{"compound": "Al₈IrHf₂", "space_group": "P4/mmm", "system": "neutral C interstitial, 33 atoms per supercell, pure elements as reference", "method": "SevenNet-0 (machine-learned potential)", "formation energy E_f [eV]": 0.90}
{"compound": "AlGa₂N₂As", "space_group": "Imm2", "system": "(100) slab, film thickness 3.4 Å", "method": "HSE06", "calculated VBM–CBM gap [eV]": 0.98}
{"compound": "In₃NP₂", "space_group": "Imm2", "system": "(010) slab, film thickness 11.9 Å", "method": "HSE06", "remark": "doubtful: it includes the strain energy of another functional's geometry", "surface energy [J/m^2]": 0.68}
{"compound": "Sn₄Pt₂Mn", "space_group": "R-3m", "system": "(10-11) slab, film thickness 11.1 Å", "method": "PBEsol+DMFT", "calculated VBM–CBM gap [eV]": 0.00}
{"compound": "Al₂CuNi", "space_group": "Fm-3m", "system": "(110) slab, film thickness 8.2 Å", "method": "LDA", "remark": "doubtful: it includes the strain energy of another functional's geometry", "surface energy [J/m^2]": 1.57}
{"compound": "alpha-SrGeP₂O₈", "system": "neutral H interstitial, supercell of 48 atoms", "method": "PBEsol", "total spin magnetic moment of the cell [μ_B]": 1, "maximum local spin moment [μ_B]": 0.245}
{"compound": "Ag2CdGeSeTe3", "space_group": "Cm", "system": "(010) surface, 8.8 Å film", "method": "PBEsol+D3", "remark": "doubtful: it includes the strain energy of another functional's geometry", "surface energy [J/m^2]": 0.56}
{"compound": "NiCo₂Ir", "space_group": "P4/mmm", "method": "vdW-DF-cx", "average DOS within approximately ±0.4 eV of the Fermi level [states/eV per atom]": 1.384, "spin polarization near the Fermi level [%]": -22.01, "maximum local spin moment [μ_B]": 1.638}